First-principles data

## amorphous Ga2O3, Ga atom (bonded to 4 O; 2.90 Å from the defect) at an O vacancy holding two H (charge +2; as one H on metal and a hydroxyl; the missing O was bonded to 3 Ga; nearest metals Ga at 1.8 Å, Ga at 1.9 Å, Ga at 2.2 Å, Ga at 2.8 Å and Ga at 2.9 Å)
HSE06 on r2SCAN geometries results
remark: such values missed their lab check; a learned potential made the glass
gallium-71 quadrupolar coupling C_Q: 27.5 MHz

## low-density a-InGaZnO4 model with ρ = 4.75 g·cm⁻³, Ga atom (bonded to 4 O; 3.90 Å from the defect) at an O vacancy holding one H (charge -1; as H on metal; the missing O was bonded to 1 In and 2 Ga; nearest metals Ga at 1.6 Å, Ga at 1.8 Å, In at 2.3 Å, Zn at 3.2 Å and Zn at 3.2 Å)
LAK on r2SCAN geometries results
remark: such values missed their lab check; a learned potential made the glass; metals trap two of the electrons, and in HSE06 such forms are almost never as stable as charge +1; the sign means little, as η is near 1
gallium-71 quadrupolar coupling C_Q: 12.7 MHz

## amorphous In-Ga mixed oxide with a molar In-to-Ga ratio of 1:1, Ga atom (bonded to 4 O; 3.46 Å from the defect) at interstitial H (charge -1; as H on metal; nearest metals Ga at 1.8 Å, In at 2.0 Å, In at 2.7 Å, In at 3.1 Å and In at 3.4 Å)
LAK on r2SCAN geometries results
remark: such values missed their lab check; a learned potential made the glass; usually not the lowest form at this charge; includes a lasting rearrangement of the glass
gallium-71 quadrupolar coupling C_Q: 16.0 MHz

## a-InGaZnO (In:Ga:Zn = 1:3:2), Ga atom (neighbours O at 1.86, 1.87, 1.91, 1.92 and 2.10 Å; nearest metal Ga at 2.80 Å; 2.49 Å from the defect) at interstitial H (charge +1; as a hydroxyl; nearest metals Ga at 2.5 Å, In at 2.6 Å, Zn at 2.7 Å, Ga at 2.9 Å and Ga at 3.3 Å)
DFT (r2SCAN) results
remark: such values missed their lab check; a learned potential made the glass
gallium-71 quadrupolar coupling C_Q: 5.6 MHz
electric-field-gradient (EFG) asymmetry η: 0.60

## amorphous In-Ga-Zn oxide (In:Ga:Zn = 1:4:1), Ga atom (bonded to 4 O; 3.80 Å from the defect) at an O vacancy (charge 0; the missing O was bonded to 1 In and 1 Ga; nearest metals Ga at 1.6 Å, In at 1.7 Å, Ga at 2.8 Å, Zn at 3.0 Å and Ga at 3.7 Å)
HSE06 on r2SCAN geometries results
remark: such values missed their lab check; a learned potential made the glass
gallium-71 quadrupolar coupling C_Q: 15.7 MHz

## amorphous In-Ga mixed oxide with a molar In-to-Ga ratio of 1:2, Ga atom (bonded to 4 O at 1.82 to 1.89 Å), undefected host, quenched structure no. 1
r2SCAN with semicore states results
remark: such values missed their lab check; a learned potential made the glass; the sign means little, as η is near 1
gallium-71 quadrupolar coupling C_Q: 18.9 MHz

## a-InGaZnO (In:Ga:Zn = 2:2:1), Ga atom (bonded to 5 O at 1.84 to 2.24 Å), undefected host, quenched structure no. 6
HSE06 on r2SCAN geometries results
remark: such values missed their lab check; a learned potential made the glass
gallium-71 quadrupolar coupling C_Q: 17.0 MHz

## amorphous In-Ga mixed oxide with a molar In-to-Ga ratio of 1:5, Ga atom (bonded to 5 O; 2.47 Å from the defect) at interstitial H (charge -1; as H on metal; nearest metals Ga at 1.7 Å, In at 2.3 Å, Ga at 2.5 Å, In at 2.8 Å and In at 3.1 Å)
LAK on r2SCAN geometries results
remark: such values missed their lab check; a learned potential made the glass; usually not the lowest form at this charge
gallium-71 quadrupolar coupling C_Q: -13.7 MHz

## amorphous Ga-Zn mixed oxide with a molar Ga-to-Zn ratio of 1:5, Ga atom (bonded to 4 O; 3.55 Å from the defect) at interstitial H (charge -1; as H on metal; nearest metals Zn at 1.6 Å, Zn at 1.8 Å, Zn at 1.9 Å, Zn at 3.3 Å and Zn at 3.4 Å)
HSE06 on r2SCAN geometries results
remark: such values missed their lab check; a learned potential made the glass; usually not the lowest form at this charge
gallium-71 quadrupolar coupling C_Q: -23.5 MHz

## a-InGaZnO (In:Ga:Zn = 2:3:1), Ga atom (bonded to 4 O; 3.82 Å from the defect) at an O vacancy holding one H (charge -1; as H on metal; the missing O was bonded to 2 In and 1 Ga; nearest metals Ga at 1.8 Å, In at 2.2 Å, In at 2.2 Å, Ga at 3.4 Å and In at 3.5 Å)
LAK on r2SCAN geometries results
remark: such values missed their lab check; a learned potential made the glass; it may ionize in a larger cell; metals trap two of the electrons, and in HSE06 such forms are almost never as stable as charge +1; includes a lasting rearrangement of the glass; the sign means little, as η is near 1
gallium-71 quadrupolar coupling C_Q: -14.7 MHz

## a-InGaZnO (In:Ga:Zn = 1:2:1), Ga atom (bonded to 4 O at 1.84 to 1.89 Å), undefected host, quenched structure no. 4
r2SCAN with semicore states results
remark: such values missed their lab check; a learned potential made the glass
gallium-71 quadrupolar coupling C_Q: -18.0 MHz

## amorphous Ga-Zn mixed oxide with a molar Ga-to-Zn ratio of 1:2, Ga atom (bonded to 4 O; 3.58 Å from the defect) at interstitial H (charge +1; as a hydroxyl; nearest metals Ga at 2.4 Å, Zn at 2.5 Å, Zn at 2.6 Å, Ga at 2.8 Å and Zn at 3.1 Å)
DFT (r2SCAN) results
remark: such values missed their lab check; a learned potential made the glass
gallium-71 quadrupolar coupling C_Q: -10.7 MHz
electric-field-gradient (EFG) asymmetry η: 0.22